Computed values

compound; symmetry; system; functional; remark; result
CoFePt2; I4/mmm; (100)-oriented surface, film thickness 7.5 Å; BEEF-vdW; -; net magnetization 1.4 Bohr magnetons per atom
haradaite (O7Si2SrV); -; P_O defect (site 4 of 4), 1 out of 28; DFT (r2SCAN); -; "lattice constant a 5.362 angstrom; unit-cell parameter b 15.05 angstrom; length of lattice vector c 7.065 angstrom; ⟨dNN⟩ at the dopant site 2.143 angstrom; atomic volume change ΔΩ/Ω0 4.562 %"
AgSn4; P4/nbm; (101) surface, 4.4 Å film; DFT (PBEsol); doubtful; density of states within about 0.2 eV of the Fermi energy 0.389 states/eV per atom
AcCuO6Te; P312; (11-20)-oriented surface, film thickness 10.4 Å; hybrid DFT (HSE06); -; electron affinity 5.7 eV
Zr6RuIn; R-3; -; DFT (PBEsol); -; V/N 21 Å³/atom
Ba2O7Sb2; Cmcm; -; DFT (PBEsol); -; V/N 15 Å³/atom
Ga2Ge2O7; C2/m; (010) surface, 8.5 Å film; hybrid DFT (HSE06); -; calculated smallest direct gap 4.668 eV
Nb4O5; P4_2/nmc; -; HSE03; -; density of states within about 0.4 eV of the Fermi energy 0.209 states/eV per atom
Cu3Ga3Se2Te4; C2; Ni_Cu defect (site 3 of 3), Ni doping level: 8.33%; DFT (PBEsol); doubtful: the moment doesn't fit the electron count, so bands are partly filled on this k-mesh; "cell spin magnetic moment 0.555 μ_B; highest spin magnetic moment among all atomic sites 0.266 μ_B"
ScAgCrWO8; I-4m2; -; hybrid DFT (HSE06); -; calculated E_gap 1.8 eV
Co2CsP2; I4/mmm; (100)-oriented surface, film thickness 3.6 Å; DFT (PBEsol); -; WF 4.1 eV
F6IrLi; R-3; -; PBEsol+SOC; -; "highest spin magnetic moment among all atomic sites 0.715 μ_B; largest orbital moment magnitude on any atom 0.270 μ_B"
In7AlP2As6; Pmm2; Sb substituting for P (next to 4 In), 1 in 4; DFT-LDA; doubtful: it includes the strain energy of another functional's geometry; substitutional energy 0.6 eV
1T-hafnium ditelluride; -; -; HSE12s; -; density of states within about 0.4 eV of the Fermi energy 0.128 states/eV per atom
CdPd3PtZn; I4/mmm; -; DFT (r2SCAN); -; enthalpy of formation -0.3 eV atom⁻¹
AuY3Zn2; P4/mmm; (110)-oriented surface, film thickness 10.0 Å; WC; -; density of states within about 0.2 eV of the Fermi energy 0.878 states/eV per atom
AgIrSc2; P4/mmm; Pt_Ag defect, 1 out of 8; DFT (r2SCAN); -; density of states within about 0.4 eV of the Fermi energy 0.544 states/eV per atom
In5AsSb4; Imm2; -; DFT (PBEsol); -; lowest zone-center optical phonon frequency (negative if imaginary) 34.45 1/cm
dicesium hexachloroplutonate; P-3m1; S_Cl defect, 1 out of 18; DFT (PBEsol); -; "cell spin magnetic moment 11 μ_B; highest spin magnetic moment among all atomic sites 3.950 μ_B"
GeSi5Ta3; -; (001)-oriented film, ~13 Å slab cut parallel to the {0001} planes of the hexagonal parent structure; DFT (PBEsol); -; "lattice constant a 4.791 angstrom; unit-cell parameter b 8.311 angstrom; average nearest-neighbor distance 2.576 angstrom; vertical distance between the top and bottom atoms 11.31 angstrom"
Cu2GaNi3; Cmmm; Ga_Cu^{0} defect, 36-atom supercell; SOGGA; -; density of states within about 0.4 eV of the Fermi energy 0.617 states/eV per atom
vanadium dioxide; I4/m; -; hybrid DFT (HSE06); -; highest spin magnetic moment among all atomic sites 0.880 μ_B
Ag2In2TeS3; C2; -; revTPSS; doubtful: it includes the strain energy of another functional's geometry; enthalpy of formation -0.3 eV atom⁻¹
AuBa2Si; R3m; -; DFT (PBEsol); -; enthalpy of formation -0.5 eV atom⁻¹
GeO6V2; C2/m; (100)-oriented surface, film thickness 20.6 Å; DFT (PBEsol); -; surface energy 0.5 J/m2
Ti4Rh3; R-3; neutral Ti vacancy (next to 7 Rh and 1 Ti), 28-atom cell, Rh-rich; TM; doubtful: it includes the strain energy of another functional's geometry; formation energy E_f 1.2 eV
cubic perovskite cesium cadmium fluoride; -; Mg_Cd defect, 1 out of 7; hybrid DFT (HSE06); doubtful: it includes the strain energy of another functional's geometry; substitutional energy -3.8 eV
Co2Ni2Pd2Si3; Amm2; -; DFT (r2SCAN); doubtful: a missing or small moment may come from starting with too little spin, or none; "density 8.235 g cm⁻³; average nearest-neighbor distance 2.291 angstrom; lattice constant a 3.522 angstrom; unit-cell parameter b 10.01 angstrom; length of lattice vector c 6.090 angstrom"
YSc4In3N8; P2/m; -; HISS; -; "calculated largest spacing between adjacent energy levels near the Fermi level 2.728 eV; calculated gap between the highest occupied and lowest unoccupied levels 2.728 eV"
monoclinic zirconia; P2_1/c; Mg_Zr defect, 1 out of 8; r2SCAN-L; doubtful: it includes the strain energy of another functional's geometry; substitutional energy 7.4 eV
N3Sr3V; Cmcm; v_Sr^{0} defect (site 2 of 2), 28-atom supercell; DFT-LDA; -; "calculated largest spacing between adjacent energy levels near the Fermi level 0.388 eV; calculated gap between the highest occupied and lowest unoccupied levels 0.000 eV"
Ga5HfRu; P4/mmm; Sc_Hf defect, 1 out of 4; hybrid DFT (HSE06); -; substitutional energy -0.7 eV